{"compound": "Ge(100)-(2×1) slab with one H per dimer atom, after 1.6 HF molecules per nm² are adsorbed", "system": "reaction HF(g) → HF(surface, split or whole), 1.28 nm² cell", "method": "RPBE//r²SCAN+rVV10", "remark": "r2SCAN+rVV10 missed its lab check on metals; a rebuilt layer, which a real surface needn't reach", "average reaction energy from zero to this coverage [eV]": -0.12, "average ΔE of reaction over the coverage range from 0.8 per nm² to the present coverage [eV]": -0.22}
{"compound": "bare Au(111) following fluorine adsorption, 6.9 × 10¹⁴ cm⁻² F added", "system": "reaction 1/2 F2(g) → F(surface), 0.87 nm² cell", "method": "RPBE//r²SCAN+rVV10", "remark": "r2SCAN+rVV10 missed its lab check; a rebuilt layer, which a real surface needn't reach", "average reaction energy from zero to this coverage [eV]": -1.37, "average ΔE of reaction over the coverage range from 4.6 per nm² to the present coverage [eV]": -1.53}